Computed values

[PBEsol] rhombohedral CrFeIr4Ge2 (R-3m): atomic volume = 13.9 Å³/atom
[LDA] calomel (HgCl), +2% biaxial strain parallel to (100), zero out-of-plane strain (remark: doubtful): directionally averaged hole effective mass (harmonic mean) = 0.756 m_0
[BLYP+D4] cubic perovskite LaAlO3: softest optical mode frequency at q = 0 (negative if unstable) = 149.0 cm-1
[PBEsol+D3(BJ)] monoclinic NaMg4LaSb4 (P2/m), constrained to the NaMg4LaBi4 lattice: directionally averaged hole effective mass (harmonic mean) = 0.237 m_0
[PBEsol] tetragonal Sr2TiNbO6 (P4/mmm): softest optical mode frequency at q = 0 (negative if unstable) = -68.46 cm-1
[PBE] Ta2NbC3 (Immm), +1.8% shear strain between [100] and [010]: mean NN distance = 2.234 angstrom, shortest bond length from Ta to its first coordination sphere = 2.231 angstrom, d_max from Ta to its first coordination shell = 2.241 angstrom
[PBEsol] rhombohedral ScGa2AlO6 (R3), +2.4% strain along [0001], no Poisson relaxation: average electron effective mass = 0.36 m_0
[LAK] tetragonal Mg2Ni (I4/mcm) (remark: doubtful): DOS within ~0.2 eV of E_F = 0.288 states/eV per atom
[PBEsol] Al3B5As8 (Pm): DOS within ~0.4 eV of E_F = 0.237 states/eV per atom
[WC] NiAs-type AuSn, +2% strain along [11-20], no Poisson relaxation: calculated band gap = 0.00 eV [experimental value: unstrained AuSn (B8_1, P63/mmc): band gap 0 eV (a metal, no gap)]
[PBE] trigonal S (P3_121) (remark: doubtful: it relaxed to a cell whose proportions differ from the given one's by over 8%): bulk modulus B_0 = 7 GPa [experimental value: S (orthorhombic, Fddd): bulk modulus 7.7 GPa]
[AM05+U] sulvanite Cu3NbS4 (P-43m), uniaxial strain ∥ [001]: +2%: directionally averaged hole effective mass (harmonic mean) = 0.787 m_0, elastic strain energy = 2.124 meV/atom, uniaxial stress (+ tensile, − compressive) = 1.787 GPa
[PBEsol] PtMoSe3Te, sheet (remark: doubtful): electron affinity (EA) = 5.15 eV
[LDA (VWN)] MgAuF3 (Pm-3m): DOS within ~0.2 eV of E_F = 0.747 states/eV per atom
[r²SCAN] orthorhombic Sr3ZrHfTiO9 (Amm2), biaxial ε_∥ = -0.75%, (100) plane: d_max from Ti to its first coordination shell = 2.041 angstrom, lattice strain Δd/d_0 of the (100) planes = 0.432 %
[SevenNet-0 (machine-learned potential)] tetragonal PbTi2HfS6 (P4/mmm) (remark: doubtful: it relaxed to a cell whose proportions differ from the given one's by over 8%): bulk modulus B_0 = 81 GPa
[r2SCAN+rVV10] tetragonal CdZnO2 (P-4m2), uniaxial strain ∥ [100]: +1.5%: elastic strain energy = 0.656 meV/atom, uniaxial stress (+ tensile, − compressive) = 1.104 GPa
[SevenNet-0 (machine-learned potential)] trigonal YGe2SbTe5 (P3m1), P3m1 ordering, 10% unlike pairs (remark: doubtful: it includes the strain energy of another functional's geometry): energy per atom referenced to the P3m1-ordered phase with 20% unlike pairs = 18.40 meV/atom
[PBE] CsRbSn2Br6 (P4/mmm), +1% biaxial strain in the (100) plane: atomic volume = 41.7 Å³/atom
[PBE+D3(BJ)] monoclinic HfPt3S8 (C2/m), constrained to the HfPt3Se8 lattice (remark: doubtful): average electron effective mass = 0.53 m_0
[LDA] rhombohedral TaNbC2 (R-3m), biaxial ε_∥ = -1%, (0001) plane (remark: doubtful): elastic strain energy = 4.388 meV/atom
[LDA] monoclinic Ta2NbVO10 (Pm): average electron effective mass = 0.61 m_0
[HSE03] rhombohedral FeF3 (R-3c), -1.5% biaxial strain in the (0001) plane: calculated band gap = 5.11 eV
[PBE] orthorhombic LuSc6AlN8 (Pmm2): ρ_calc = 5.296 g/cm^3, mean NN distance = 2.223 angstrom, a = 3.176 angstrom, b lattice parameter = 4.535 angstrom, unit cell dimension c = 12.71 angstrom, mean bond length between the Lu site and its 6 nearest neighbours = 2.294 angstrom
[PBEsol] orthorhombic HfZr2NbN4 (Cmmm), biaxial ε_∥ = +2.25%, (001) plane: d_max from Nb to its first coordination shell = 2.338 angstrom, lattice strain Δd/d_0 of the (001) planes = -1.514 %
[PBEsol] monoclinic IrCoSi2 (P2_1), +3.6% biaxial strain parallel to (001), zero out-of-plane strain: mean NN distance = 2.397 angstrom, shortest bond length from Co to its first coordination sphere = 2.340 angstrom, d_max from Co to its first coordination shell = 2.982 angstrom
[PBEsol] monoclinic ZnSiO3 (C2/m): calculated band gap = 2.87 eV
[revTPSS] tetragonal Hg5SeTe4 (I4/mmm): calculated band gap = 0.00 eV
[PBE] monoclinic Cs2LaLuS4 (C2/m) (remark: doubtful): average electron effective mass = 0.54 m_0
[PBEsol] rhombohedral HgPbSTe (R3m), constrained to the CdPbSTe lattice (remark: without LO-TO splitting): highest-frequency Γ mode without LO–TO splitting = 171 cm-1
[r²SCAN] orthorhombic SnSi5 (Imm2): directionally averaged hole effective mass (harmonic mean) = 0.195 m_0
[r²SCAN] CuSnO2 (P4mm): DOS within ~0.2 eV of E_F = 0.370 states/eV per atom, average Fermi velocity = 3.777 10⁵ m/s